Computed values

PdSSe [Pbca], randomly mixed alloy | r²SCAN+rVV10 | mean separation between nearest-neighbor palladium and sulfur atoms: 2.34 Å | mean separation between nearest-neighbor palladium and selenium atoms: 2.44 Å | average NN distance d(S–S): 2.11 Å | mean separation between nearest-neighbor sulfur and selenium atoms: 2.25 Å | average NN distance d(Se–Se): 2.37 Å
Nb5Se2Te2 [I4/m], randomly mixed alloy | r2SCAN meta-GGA | mean separation between nearest-neighbor niobium and selenium atoms: 2.71 Å | mean separation between nearest-neighbor niobium and tellurium atoms: 2.85 Å
NiAl0.5Sc0.5 [Pm-3m], randomly mixed alloy | r2SCAN meta-GGA | mean separation between nearest-neighbor nickel and aluminum atoms: 2.56 Å | mean separation between nearest-neighbor nickel and scandium atoms: 2.66 Å
YMg0.5Zn0.5 [Pm-3m], randomly mixed alloy | r2SCAN meta-GGA | mean separation between nearest-neighbor yttrium and magnesium atoms: 3.25 Å | mean separation between nearest-neighbor yttrium and zinc atoms: 3.15 Å
Sc2Te0.75S2.25 [Fddd], random alloy | r²SCAN+rVV10 | mean separation between nearest-neighbor scandium and tellurium atoms: 2.87 Å | mean separation between nearest-neighbor scandium and sulfur atoms: 2.60 Å
CuGa0.875B0.125S2 [I-42d], randomly mixed alloy | r2SCAN meta-GGA | mean separation between nearest-neighbor gallium and sulfur atoms: 2.29 Å | mean separation between nearest-neighbor boron and sulfur atoms: 1.99 Å
ZnV0.5Al1.5O4 [I4_1/amd], randomly mixed alloy | r²SCAN+U | mean separation between nearest-neighbor vanadium and oxygen atoms: 2.01 Å | mean separation between nearest-neighbor aluminum and oxygen atoms: 1.92 Å
La2Sn0.7Zr1.3O7 [Fd-3m], random alloy | r2SCAN meta-GGA | mean separation between nearest-neighbor tin and oxygen atoms: 2.08 Å | mean separation between nearest-neighbor zirconium and oxygen atoms: 2.11 Å
ZnV1.5Cr0.5O4 [I4_1/a], randomly mixed alloy | r²SCAN+U | mean separation between nearest-neighbor vanadium and oxygen atoms: 2.02 Å | mean separation between nearest-neighbor chromium and oxygen atoms: 2.00 Å
BiLaO2Te [I4/mmm], randomly mixed alloy | r2SCAN meta-GGA | mean separation between nearest-neighbor bismuth and oxygen atoms: 2.32 Å | mean separation between nearest-neighbor lanthanum and oxygen atoms: 2.41 Å
GdV0.125Ga0.875O3 [Pnma], random alloy | r²SCAN+U | mean separation between nearest-neighbor vanadium and oxygen atoms: 2.01 Å | mean separation between nearest-neighbor gallium and oxygen atoms: 1.99 Å
Mg0.938Mn0.062Te [P6_3mc], randomly mixed alloy | r²SCAN+rVV10 | mean separation between nearest-neighbor magnesium and tellurium atoms: 2.79 Å | mean separation between nearest-neighbor manganese and tellurium atoms: 2.74 Å
BaYLaPdO5 [P4/mbm], random alloy | r2SCAN meta-GGA | mean separation between nearest-neighbor yttrium and oxygen atoms: 2.44 Å | mean separation between nearest-neighbor lanthanum and oxygen atoms: 2.53 Å
Sc0.75Mo0.25N [Fm-3m], randomly mixed alloy | r2SCAN meta-GGA | mean separation between nearest-neighbor scandium and nitrogen atoms: 2.22 Å | mean separation between nearest-neighbor molybdenum and nitrogen atoms: 2.22 Å
Hg0.629Zn0.371Se [F-43m], random alloy | r²SCAN+rVV10 | mean separation between nearest-neighbor mercury and selenium atoms: 2.65 Å | mean separation between nearest-neighbor zinc and selenium atoms: 2.46 Å
Ba0.75Ca0.25Al4 [I4/mmm], randomly mixed alloy | r2SCAN meta-GGA | mean separation between nearest-neighbor barium and aluminum atoms: 3.55 Å | mean separation between nearest-neighbor calcium and aluminum atoms: 3.50 Å
Zn2V1.5P0.5O7 [C2/m], randomly mixed alloy | r2SCAN meta-GGA | mean separation between nearest-neighbor vanadium and oxygen atoms: 1.72 Å | mean separation between nearest-neighbor phosphorus and oxygen atoms: 1.54 Å
V1.5Nb0.5B3 [Cmcm], randomly mixed alloy | r2SCAN meta-GGA | mean separation between nearest-neighbor vanadium and boron atoms: 2.31 Å | mean separation between nearest-neighbor niobium and boron atoms: 2.36 Å
Mn0.5Co0.5Pt3 [Pm-3m], randomly mixed alloy | r2SCAN meta-GGA | mean separation between nearest-neighbor manganese and platinum atoms: 2.76 Å | mean separation between nearest-neighbor cobalt and platinum atoms: 2.74 Å
Ni0.875Cr0.125O [Fm-3m], randomly mixed alloy | r²SCAN+U | mean separation between nearest-neighbor nickel and oxygen atoms: 2.10 Å | mean separation between nearest-neighbor chromium and oxygen atoms: 2.12 Å
Ta0.25Y0.75B2 [P6/mmm], randomly mixed alloy | r2SCAN meta-GGA | mean separation between nearest-neighbor tantalum and boron atoms: 2.59 Å | mean separation between nearest-neighbor yttrium and boron atoms: 2.65 Å
In1.5Gd0.5O3 [Ia-3], randomly mixed alloy | r2SCAN meta-GGA | mean separation between nearest-neighbor indium and oxygen atoms: 2.20 Å | mean separation between nearest-neighbor gadolinium and oxygen atoms: 2.30 Å
Y0.25Ca0.75B6 [Pm-3m], randomly mixed alloy | r2SCAN meta-GGA | mean separation between nearest-neighbor yttrium and boron atoms: 3.02 Å | mean separation between nearest-neighbor calcium and boron atoms: 3.03 Å
Ba0.312Sr2.688GeO [Pnma], randomly mixed alloy | r²SCAN+rVV10 | mean separation between nearest-neighbor barium and oxygen atoms: 2.67 Å | mean separation between nearest-neighbor strontium and oxygen atoms: 2.55 Å
Mg0.875Cr0.125O [Fm-3m], randomly mixed alloy | r2SCAN meta-GGA | mean separation between nearest-neighbor magnesium and oxygen atoms: 2.11 Å | mean separation between nearest-neighbor chromium and oxygen atoms: 2.16 Å
Sc0.5Gd1.5O3 [Ia-3], randomly mixed alloy | r2SCAN meta-GGA | mean separation between nearest-neighbor scandium and oxygen atoms: 2.17 Å | mean separation between nearest-neighbor gadolinium and oxygen atoms: 2.31 Å
RhGa0.5Mg0.5 [Pm-3m], random alloy | r2SCAN meta-GGA | mean separation between nearest-neighbor rhodium and gallium atoms: 2.60 Å | mean separation between nearest-neighbor rhodium and magnesium atoms: 2.66 Å
Ni0.625Zn0.375TiO3 [R-3], randomly mixed alloy | r²SCAN+U | mean separation between nearest-neighbor nickel and oxygen atoms: 2.08 Å | mean separation between nearest-neighbor zinc and oxygen atoms: 2.12 Å
IrAl0.5Y0.5 [Pm-3m], randomly mixed alloy | r2SCAN meta-GGA | mean separation between nearest-neighbor iridium and aluminum atoms: 2.72 Å | mean separation between nearest-neighbor iridium and yttrium atoms: 2.88 Å
C0.967Sn0.033 [Fd-3m], randomly mixed alloy | r2SCAN meta-GGA | average NN distance d(C–C): 1.57 Å | mean separation between nearest-neighbor carbon and tin atoms: 1.93 Å
Mn3Ag0.5Cu0.5N [Pm-3m], randomly mixed alloy | r2SCAN meta-GGA | mean separation between nearest-neighbor manganese and silver atoms: 2.84 Å | mean separation between nearest-neighbor manganese and copper atoms: 2.79 Å
NiSi0.5Ge0.5 [Pnma], randomly mixed alloy | r2SCAN meta-GGA | mean separation between nearest-neighbor nickel and silicon atoms: 2.35 Å | mean separation between nearest-neighbor nickel and germanium atoms: 2.40 Å | average NN distance d(Si–Si): 2.70 Å | mean separation between nearest-neighbor silicon and germanium atoms: 2.74 Å | average NN distance d(Ge–Ge): 2.78 Å